Simulation summary

1. H4 O10 Se2 U1 (P2_1/c, no. 14): r2SCAN+rVV10 Bader volume averaged over U sites 14.6 Å³, Bader volume averaged over H sites 1.6 Å³, Bader volume averaged over Se sites 12.8 Å³, Bader volume averaged over O sites 16.2 Å³
2. La3 Pd1 Sn3 (C2/m, no. 12): DFT-r2SCAN Bader volume averaged over La sites 25.6 Å³, Bader volume averaged over Pd sites 25.4 Å³, Bader volume averaged over Sn sites 33.7 Å³